DFT results

optB88-vdW//rev-vdW-DF2 gives the reaction Al(C2H5)3Cl* → Al(C2H5)2Cl* + C2H5* on Al/Ir-terminated IrAl(110) (remark: this method puts whole depositions too far uphill; a bond is so stretched that an adsorbate may be little more than its pieces) a reaction energy (each species adsorbed separately) of -0.93 eV.

r2SCAN+rVV10 gives a freestanding (101)-oriented tetragonal HfO2 (P42/nmc) thin film with a thickness of 6 cation layers (indexed on a 3.6 × 3.6 × 5.2 Å cell, bare, doped with 1 La for Hf and 1 F for O per 45 Å² cell, dopants in the outermost cation layer) (remark: not checked against measurements; the doped film is only metastable) a mean effective coordination number of La of 6.9, a mean bond length of La of 2.462 Å, a mean Bader charge of La of 2.20 e, a mean number of cations bound to F of 2, a mean bond length of F of 2.240 Å and a mean Bader charge of F of -0.80 e.

r2SCAN+rVV10 predicts that the reaction Mg (adatom) + Ga (top layer) → Mg (top layer) + Ga (adatom) (an adatom's exchange into the top layer) on unpassivated clean GaN(10-10) surface (1.32 nm² supercell) has a Bader charge of the reacting Ga atom at the transition state of 0.44 e and a Bader charge of the reacting Mg atom at the transition state of 1.61 e.

LAK on r2SCAN geometries predicts that an O atom (bonded to 4 Zn; 3.04 Å from the defect) at an O vacancy holding one H (charge +1; as H on metal; the missing O was bonded to 1 In and 3 Zn; nearest metals Zn at 1.6 Å, Zn at 2.3 Å, In at 2.3 Å, Zn at 2.9 Å and Zn at 3.6 Å) in amorphous InZnO_x (In/Zn = 1/2) (remark: such values missed their lab check; a learned potential made the glass; includes a lasting rearrangement of the glass) has a quadrupole coupling C_Q of ¹⁷O of 2.30 MHz.

PBE0-D3(BJ)//ωB97X-D3(BJ) gives the gas-phase dissociative electron attachment e⁻ + GeCl(OMe) → Ge(OMe) + Cl⁻ (remark: not checked against measurements) a thermochemical threshold energy at 0 K of 0.78 eV.

r2SCAN+rVV10 predicts that Ge-doped o-ZrO2 (Pca2₁) at 12.5% of the cation sites, with the dopants layered in successive adjacent cation planes perpendicular to a (cell and ions relaxed to zero stress, Zr28Ge4O64 cell, single-domain state, 1 along the long axis, 3 along P measured from the fluorite phase) (remark: not checked against measurements) has an elastic constant C44 of 87 GPa, an elastic constant C55 of 72 GPa and an elastic constant C66 of 110 GPa.

HSE06 on r2SCAN geometries predicts that a Zn atom (bonded to 4 O; 2.49 Å from the defect) at interstitial H (charge +1; as a hydroxyl; nearest metals Zn at 2.3 Å, Zn at 2.4 Å, Ga at 2.5 Å, Zn at 2.5 Å and Zn at 2.6 Å) in amorphous GaZnO_x (Ga/Zn = 1/2) (remark: such values missed their lab check; a learned potential made the glass) has a quadrupole coupling C_Q of ⁶⁷Zn of 21.3 MHz.

DD-PBE0 predicts that F on O's site in amorphous InGaZnO4 of low density (5.53 g/cm³) (at an O site originally bonded to Ga at 1.87 Å, In at 2.11 Å, In at 2.24 Å, In at 2.42 Å) (remark: a learned potential made the glass; not checked against measurements; one site in one model; includes a lasting rearrangement of the glass) has a transition level below conduction band (+1/-1) of -0.49 eV.